DFT results

crystal & space group & system & functional & remark & surface energy [J/m²] \\
\hline
CoNi$_4$ & I4/m, #87 & (110) facet, 11.6-Å-thick slab & MEAM (force field) & - & 2.1 \\
cubic boron monophosphide & - & (110) facet, 14.4-Å-thick slab & PET-MAD-S 1.6 (machine-learned potential) & - & 2.1 \\
Ta$_2$Nb & P$\bar{3}$m1, #164 & (10$\bar{1}$0) facet, 16.1-Å-thick slab & PET-MAD-S 1.6 (machine-learned potential) & - & 2.9 \\
CrB-type strontium monogermanide & - & (001) facet, 18.6-Å-thick slab & PET-OMAD-S (machine-learned potential) & - & 0.6 \\
SrMgCu$_2$Zn$_2$ & P$\bar{3}$m1, #164 & (11$\bar{2}$0) facet, 6.4-Å-thick slab & PBEsol & - & 1.0 \\
TaIrZn$_2$ & I$\bar{4}$m2, #119 & (100) facet, 10.4-Å-thick slab & PET-OMat-S (machine-learned potential) & - & 1.7 \\
Zr$_6$AlO & R$\bar{3}$, #148 & (11$\bar{2}$0) facet, 4.2-Å-thick slab & HISS & doubtful: it includes the strain energy of another functional's geometry & 2.1 \\
Mg2Pt & I4/mcm & (101) surface, 18.9 Å film & LDA & doubtful: it includes the strain energy of another functional's geometry & 1.3 \\
AlSb (aluminium antimonide) & P4$_2$/mnm, #136 & (001) facet, 10.9-Å-thick slab & PBEsol & - & 0.5 \\
ScVB$_4$ & P6/mmm, #191 & (11$\bar{2}$0) facet, 6.0-Å-thick slab & PBEsol & - & 3.6 \\
BaLaPd$_2$Sb$_2$ & P$\bar{3}$m1, #164 & (11$\bar{2}$0) facet, 9.1-Å-thick slab & MS-PBEl & doubtful: it includes the strain energy of another functional's geometry & 0.8 \\
TaCo$_2$Ni & I$\bar{4}$m2, #119 & (100) facet, 9.0-Å-thick slab & EAM (force field) & - & 2.2 \\
CoNiTe$_4$ & C2/m, #12 & (010) facet, 7.7-Å-thick slab & rMS-RPBEl & doubtful: it includes the strain energy of another functional's geometry & 0.7 \\
ThPt$_2$ & I4/mmm, #139 & (001) facet, 21.5-Å-thick slab & SOGGA & - & 1.2 \\
FeSeS & P2$_1$3, #198 & (001) facet, 13.8-Å-thick slab & r2SCAN & - & 1.0 \\
EuIr$_2$Si$_2$ & I4/mmm, #139 & (100) facet, 4.1-Å-thick slab & HSE06 & doubtful: it includes the strain energy of another functional's geometry & 1.9 \\
BaPt$_2$Sb$_2$ & C2/m, #12 & (110) facet, 14.3-Å-thick slab & HSE06 & doubtful: it includes the strain energy of another functional's geometry & 0.6 \\
YWN3 & Cmcm & (001) surface, 9.0 Å film & PBEsol & - & 1.2 \\
InAlAsSb & R3m & (11-20) surface, 4.3 Å film & PBEsol & - & 0.4 \\
Ti3Ni3Ge2Si & P-62m & (10-10) surface, 10.7 Å film & r2SCAN & - & 2.3 \\
Ta$_6$WMo$_5$ & Immm, #71 & (001) facet, 6.8-Å-thick slab & PET-OMAD-S (machine-learned potential) & - & 2.9 \\
Rh$_3$Pd & P4/mmm, #123 & (110) facet, 3.8-Å-thick slab & HSE06 & doubtful: it includes the strain energy of another functional's geometry & 2.3 \\
NbRuP & Pnma, #62 & (001) facet, 7.1-Å-thick slab & r²SCAN+D3(BJ)-ATM & - & 3.0 \\
NaLi$_2$AgI$_4$ & I$\bar{4}$2m, #121 & (100) facet, 13.2-Å-thick slab & PET-MAD-S 1.6+D3(BJ) (machine-learned potential) & - & 0.4 \\